Calculated properties

According to transition-state theory with Eckart tunneling on r²SCAN-D4//ωB97X-D3(BJ), the gas-phase reaction of SnCl4 with (CH3)2NNH2 to form Sn(CH3N(CH3)NH)Cl3 by proton transfer and HCl elimination (remark: the same calculation in ωB97M-V missed its lab check on rates) has a log10 k at 100 °C (high-pressure limit, k in cm³ molecule⁻¹ s⁻¹) of -20.0, a log10 k at 200 °C (high-pressure limit, k in cm³ molecule⁻¹ s⁻¹) of -18.9, a log10 k at 300 °C (high-pressure limit, k in cm³ molecule⁻¹ s⁻¹) of -18.1 and a log10 k at 400 °C (high-pressure limit, k in cm³ molecule⁻¹ s⁻¹) of -17.6. According to r2SCAN meta-GGA, an O atom (bonded to 2 In and 1 Zn; 3.04 Å from the defect) at an O vacancy with one H 4.0 Å away (charge -1; as H on metal; the missing O was bonded to 2 Ga and 2 Zn; the metals nearest to the vacant site are Ga at 1.3 Å, Zn at 1.8 Å, Zn at 2.0 Å, Zn at 3.1 Å and Ga at 3.6 Å) in amorphous In-Ga-Zn oxide (In:Ga:Zn = 1:3:6) (remark: such values missed their lab check; a learned potential made the glass; metals trap two of the electrons, and in HSE06 such forms are almost never as stable as charge +1; includes a lasting rearrangement of the glass) has a ¹⁷O quadrupolar coupling constant C_Q of -4.17 MHz and an electric field gradient asymmetry parameter of 0.69. According to RPBE ΔSCF on r²SCAN+rVV10 geometries, a surface Co atom (bonded to 9 Co, and to Cl and Zr of the adsorbate; 0.1 Å above the adsorbate-free surface's top heavy atom; one of 2 alike) beside intact adsorbed ZrCl4 on bare (0001)-oriented cobalt surface (surface concentration Γ = 1.19 nm⁻²) (remark: its lab check passed, but had no case like this; about the mean of a spin-split line) has an E<sub>B</sub>(Co 2p3/2) − E<sub>B</sub>(substrate Co 2p3/2) of -0.17 eV. At the rev-vdW-DF2 on r²SCAN+rVV10 geometries level, a single Pt atom on unsupported pristine trigonal-prismatic (1H) monolayer WSe<sub>2</sub> at 4% equibiaxial tensile strain (remark: not checked against measurements; the top is a crossing of two electronic states; assumes that the spin changes freely) shows an E<sub>b</sub> for penetration through the sheet, from the most stable site of 1.14 eV. According to r²SCAN on HSE06 geometries, the oxygen–manganese complex (O<sub>N</sub>–Mn<sub>Ga</sub>) in wurtzite gallium nitride [P6<sub>3</sub>mc] (charge +1, spin 2, about Cs symmetry, nucleus: Mn with 3 N at 1.93 to 1.94 Å and 1 O at 2.15 Å, part of the defect and with the most spin) (remark: transition-metal guests' couplings missed their lab check; the orbital term is left out, and may be large) has an A<sub>iso</sub>(⁵⁵Mn) of -39.4 MHz and an A<sub>aniso</sub>(⁵⁵Mn) (A∥ = A<sub>iso</sub> + 2A_aniso) of 20.9 MHz. According to r2SCAN meta-GGA, the C-N pair (interstitial C and interstitial N) in RuAl [Pm-3m] (CsCl type structure, 108-site supercell, 3.02 Å apart, sharing 2 host neighbours, C beside 2 Al and 4 Ru, N beside 2 Al and 4 Ru) has a V<sub>rel</sub>(pair) − ΣV_rel(isolated defects) of 0.1 Å^3, a largest displacement among the host lattice atoms of 0.44 Å, a C Bader charge of -1.54 e, a nearest C–Al separation of 1.93 Å, a N Bader charge of -1.68 e and a nearest N–Al separation of 1.84 Å. At the r2SCAN meta-GGA level, an O atom (bonded to 2 In and 2 Ga at 1.94 to 2.29 Å) in non-crystalline In–Ga–Zn oxide with [In]:[Ga]:[Zn] = 3:2:1 (melt-quench model no. 5, without defects) (remark: such values missed their lab check; a learned potential made the glass) shows a ¹⁷O quadrupolar coupling constant C_Q of -2.22 MHz and an electric field gradient asymmetry parameter of 0.55. At the r2SCAN meta-GGA level, an In atom (bonded to 6 O; 2.54 Å from the defect) at interstitial H (charge +1; as a hydroxyl; nearest metals In at 2.5 Å, In at 2.6 Å, In at 2.7 Å, In at 2.8 Å and In at 2.9 Å) in non-crystalline In<sub>2</sub>O<sub>3</sub> (remark: not checked against measurements; a learned potential made the glass; without the cell's charged background, about 0.2 eV higher per unit of positive charge; with the core hole its sign may differ) shows an initial-state ΔBE(In 1s) vs. the In mean in the defect-free film of -0.29 eV and an In 1s binding energy shift in the initial-state approximation, relative to the same atom without the defect of 0.09 eV. According to TASK on r²SCAN geometries, InAs (F-43m) with Hg on 6.25% of the In sites (1.1×10²¹ cm⁻³) (periodic array of neutral dopants, at the undoped r2SCAN+rVV10 lattice, no spin-orbit coupling) (remark: the same calculation in HSE06 missed its lab check) has a theoretical change in E<sub>g</sub> with doping (host-like valence edge to host-like conduction edge) of -0.132 eV. According to HSE06 hybrid DFT, the scandium–nitrogen complex (Sc<sub>Hf</sub>–N<sub>O</sub>) in ordered Hf<sub>0.5</sub>Zr<sub>0.5</sub>O<sub>2</sub> [Pc] (alloy with ordered site occupancies, energetically preferred defect structure taken separately for each charge) (remark: the supercell may bias an open shell's anisotropy; a charge isn't stable at this strain; not checked against measurements) has an E<sub>form</sub>(ε<sub>biax</sub> = +2%) − E<sub>form</sub>(ε<sub>biax</sub> = 0), (001) plane, q = +1, E<sub>F</sub> = E<sub>V</sub> of -79 meV. At the RPBE level, an isolated Mn adatom on Au(111) under 3% biaxial tensile strain (remark: not checked against measurements) shows a lowest hopping diffusion barrier of 0.066 eV and an exchange diffusion barrier with a surface atom of 0.043 eV. According to G0W0@ωB97X-D3(BJ)//ωB97X-D3(BJ), gaseous Ti(OiPr)4 (name: tetraisopropoxotitanium (TTIP)) (remark: not checked against measurements) has a binding energy of occupied level 19, counted from the highest, with levels of like energy grouped of 24.2 eV and a binding energy of occupied level 20, counted from the highest, with levels of like energy grouped of 29.7 eV. At the RPBE//rev-vdW-DF2 level, SiHI<sub>2</sub> on CoSi(100) with mixed Co/Si termination and an iPr-amd precoverage of 1.3 per nm² (1.56 nm² cell, iPr-amd: N,N'-diisopropylacetamidinate) (remark: the same calculation in rev-vdW-DF2 missed its lab check on clean surfaces; a bond is so stretched that an adsorbate may be little more than its pieces; the clean surface's cell may differ in width) shows a ΔΔE_ads vs. clean surface (positive = weaker binding) of 0.77 eV. At the r2SCAN meta-GGA level, a Ga atom (bonded to 4 O; to 5 O without the defect; 2.19 Å from the defect) at an O vacancy (charge +2; the missing O was bonded to 3 Ga; nearest metals Ga at 2.0 Å, Ga at 2.2 Å, Ga at 2.3 Å, Ga at 3.2 Å and In at 3.5 Å) in amorphous indium gallium oxide with an atomic In:Ga ratio of 1:1 (remark: such values missed their lab check; a learned potential made the glass) shows a C_Q (e²qQ/h) of ⁷¹Ga of 12.7 MHz and an electric field gradient asymmetry parameter of 0.69. At the optB88-vdW//rev-vdW-DF2 level, CH<sub>2</sub>OH on Mo(321) with 1.2 preadsorbed C<sub>6</sub>H<sub>6</sub> per nm² (supercell area of 1.67 nm²) (remark: the same calculation in rev-vdW-DF2 missed its lab check on clean surfaces) shows a ΔE<sub>f</sub> (vs. CH<sub>4</sub>(g), H<sub>2</sub>O(g), H<sub>2</sub>(g)) of 0.36 eV. At the r²SCAN+rVV10 level, the band of the Si-C stretch of CH3 bonded to Si (mixed with the skeletal bend at Si bonded to C and three N; symmetric Si-N stretch of NH bonded to two Si; the higher in wavenumber of 2 such; one mode per cell) at the reacting site after the step N-H* + SiMe2(NMe2)2 → N-SiMe(NMe2)2* + CH4 on β-Si<sub>3</sub>N<sub>4</sub>(0001) surface terminated with 6.0 NH<sub>2</sub> and 6.0 NH per nm² (1.5 nm² surface cell) (remark: not checked against measurements; the product may have lower forms) shows an out-of-plane IR intensity per cell of 0.9 km/mol. At the DD-RSH-CAM level, a substitutional palladium impurity at the aluminum site in luzonite Ga<sub>0.75</sub>Al<sub>0.25</sub>As (chemically ordered alloy) shows a minimum Pd–As interatomic distance in charge state -2 of 2.43 Å, a displacement of Pd from the lattice site in charge state -2 of 0.00 Å, a minimum Pd–As interatomic distance in charge state -3 of 2.40 Å and a displacement of Pd from the lattice site in charge state -3 of 0.00 Å. At the r²SCAN on r²SCAN+rVV10 geometries level, an O atom (bonded to C, and to Zr of the surface) of intact adsorbed RuCpEt(CO)2 on hydroxylated m-ZrO<sub>2</sub>(-111) slab with 4.5 bridge-bonded OH per nm² of surface (surface concentration Γ = 0.75 nm⁻²) shows a net Bader charge of the oxygen atom in the ground state of -1.21 e, a QTAIM charge of O in the presence of the core hole, including the hole's charge of -0.73 e and an adsorbate Bader electron gain in the core-hole state (overstates charge transfer) of 0.09. At the r²SCAN+rVV10 level, the removal of one surface atom as SiS(g) on 4H polytype SiC(11-20), adsorbed S coverage 3.7 nm⁻² on the initially clean surface (1.07 nm² supercell) (remark: not checked against measurements; an upper bound) shows an E<sub>rem</sub>, lowest value among the sites found, any ligands sourced from the surface of 6.25 eV. According to rev-vdW-DF2//r²SCAN+rVV10, the etch step (*O)2Si(OH)2 + H2O(g) + H2O(g) → (*O)Si(OH)3 + *OH + H2O(g) (H2O breaking the Si-O back bond, with a second H2O as the proton's relay; once the site has reacted with 1 H2O) on α-quartz SiO2(10-10) with 7.6 vicinal silanols per nm² (1.31 nm² cell) (remark: r2SCAN+rVV10 missed its lab check on barriers; a higher saddle may lie on the way) has an E<sub>a</sub> (from the adsorbed state) of 1.57 eV, a TS energy relative to isolated reactants of 0.31 eV and an E<sub>a</sub>,rev (from adsorbed products) of 0.48 eV. At the DD-RSH-CAM level, a substitutional antimony impurity at the zinc site in sphalerite (zinc sulfide) (remark: a further charge may be stable) shows a most positive stable charge of 3 e. At the r²SCAN on HSE06 geometries level, a substitutional nickel impurity at the lanthanum site in hexagonal lanthanum oxide [P-3m1] (charge -2, spin 1/2, about C1 symmetry, nucleus: La with 7 O at 2.37 to 2.74 Å and 1 Ni at 3.00 Å, 3.0 Å from the atom with the most spin) (remark: hardly checked against measurements for such a metal; the isotropic part lacks core polarization) shows an A<sub>iso</sub>(¹³⁹La) of -8.53 MHz and an anisotropic HF constant b of ¹³⁹La (defined by A∥ = a + 2b) of -0.88 MHz. At the r2SCAN meta-GGA level, the (33-65) twin grain boundary in WC-structure TaN (remark: not checked against measurements; a lower structure may exist; the cut leaves faces that lie above the crystal's plain ones) shows a separation energy of 3.84 J/m2. According to LAK on r²SCAN geometries, GaSb (F-43m) with Ge on 6.25% of the Sb sites (1.1×10²¹ cm⁻³) (periodic array of neutral dopants, at the undoped r2SCAN+rVV10 lattice, no spin-orbit coupling) (remark: not checked against measurements) has a hole–dopant coupling strength (RMS matrix element × cell volume, Δk = 0.73 Å⁻¹, 0.32 eV from the VBM) of 38 eV Å³.